Computed values

At the G0W0@ωB97X-D3(BJ)//ωB97X-D3(BJ) level, gaseous NbPhCl4 (name: tetrachloro(phenyl)niobium) (remark: not checked against measurements) shows a binding energy of occupied level 13 (counted from the highest, with levels of like energy grouped) of 14.0 eV, a binding energy of occupied level 14 (counted from the highest, with levels of like energy grouped) of 14.9 eV, a binding energy of occupied level 15 (counted from the highest, with levels of like energy grouped) of 15.4 eV, a binding energy of occupied level 16 (counted from the highest, with levels of like energy grouped) of 15.9 eV, a binding energy of occupied level 17 (counted from the highest, with levels of like energy grouped) of 17.6 eV and a binding energy of occupied level 18 (counted from the highest, with levels of like energy grouped) of 19.9 eV.

At the r²SCAN level, an O atom (bonded to 1 In and 2 Ga; 2.93 Å from the defect) at an O vacancy holding two H (charge +2; as one H on metal and a hydroxyl; the missing O was bonded to 4 In; nearest metals In at 2.1 Å, In at 2.2 Å, In at 2.5 Å, In at 2.6 Å and Ga at 3.6 Å) in a-InGaO (In:Ga = 2:1) (remark: not checked against measurements; a learned potential made the glass; without the cell's charged background, about 0.2 eV higher per unit of positive charge; with the core hole its sign may differ) shows an initial-state O 1s binding-energy shift (relative to its element's mean in the defect-free film) of 0.40 eV and an initial-state O 1s binding-energy shift (relative to the same atom without the defect) of 0.27 eV.

According to r²SCAN, a Ga atom (neighbours O at 1.97, 1.97, 2.00 and 2.16 Å; nearest metal Zn at 2.93 Å; 1.99 Å from the defect) with the most spin in its sphere at an O vacancy holding one H (charge 0; as H on metal; the missing O was bonded to 1 In, 1 Ga and 1 Zn; nearest metals Zn at 1.7 Å, Ga at 2.0 Å, In at 2.6 Å, Ga at 3.1 Å and Ga at 3.3 Å) in amorphous oxide with a metal composition of In:Ga:Zn = 1:2:1 (remark: not checked against measurements; a learned potential made the glass; it may ionize in a larger cell; this method's Ga and In couplings were 30 to 70% too small in two measured radicals; the isotropic part lacks core polarization; this form is never the stable one in HSE06) has an isotropic ⁶⁹Ga hyperfine coupling of 3121 MHz, a principal ⁶⁹Ga hyperfine value (smallest in size) of 3060 MHz, a principal ⁶⁹Ga hyperfine value (middle in size) of 3061 MHz and a principal ⁶⁹Ga hyperfine value (largest in size) of 3241 MHz.

At the HSE06 (partly with r2SCAN force constants) + T-matrix and Boltzmann transport level, a substitutional C impurity at the O site in β-gallium oxide [C2/m] (threefold (two tetrahedral Ga neighbors) O site, charge -1, 1 unpaired electron, no free-carrier scattering, 1e20 defects/cm³, 300 K, relaxation-time approximation) (remark: the same calculation in r2SCAN missed its lab check on dopants that give free carriers; the defect's scattering is probably a little low; leaves out scattering by the defect's spin or reorientation) shows a phonon frequency (below which 50% of the heat is carried) of 2.2 THz and a phonon mean free path (below which 50% of the heat is carried) of 75 nm.